B3LYP-D4/C-PCM with no outer waters gives [Ta(H$_{2}$PO$_{2}$)(OH)$_{4}$(H$_{2}$O)] dissolved in water (octahedral, singlet, ligand bound by 1 O; ligand, in any protonation state: hypophosphite) a bond length from Ta to the ligand's O of 2.087 Å, a shortest bond length from Ta to hydroxide of 1.921 Å, a longest bond length from Ta to hydroxide of 1.952 Å and a bond length from Ta to water of 2.292 Å.
B3LYP-D4/C-PCM with no outer waters predicts that [Ta(HCO$_{3}$)(OH)$_{4}$(H$_{2}$O)] dissolved in water (distorted octahedral, singlet, ligand bound by 1 O, protonated at O; ligand, in any protonation state: carbonate) has a bond length from Ta to the ligand's O of 2.049 Å, a shortest bond length from Ta to hydroxide of 1.916 Å, a longest bond length from Ta to hydroxide of 2.006 Å and a bond length from Ta to water of 2.290 Å.
B3LYP-D4/C-PCM with no outer waters predicts that [TaO(H$_{3}$SiO$_{4}$)(OH)$_{3}$(H$_{2}$O)]- (solvent: water) (distorted octahedral, singlet, ligand bound by 1 O, protonated at O ×3; ligand, in any protonation state: silicate) has a bond length from Ta to the ligand's O of 2.032 Å, a bond length from Ta to oxo of 1.780 Å, a shortest bond length from Ta to hydroxide of 1.990 Å, a longest bond length from Ta to hydroxide of 2.066 Å and a bond length from Ta to water of 2.511 Å.